hexagonal AuSn (space group P6₃/mmc) (NiAs-type crystal, [2-1-10] shear loading on (0001), cell otherwise free to relax) was studied in r2SCAN (remark: past the first instability in r2SCAN), where its d(Au–Sn) of the most stretched bond at shear strain γ = 17.5% equals 3.115 angstrom, its d(Au–Sn) of the most stretched bond at shear strain γ = 21% equals 3.170 angstrom, its d(Au–Sn) of the most stretched bond at shear strain γ = 22.4% equals 3.192 angstrom, its d(Au–Sn) of the most stretched bond at shear strain γ = 24.5% equals 3.225 angstrom and its d(Au–Sn) of the most stretched bond at shear strain γ = 28% equals 3.266 angstrom.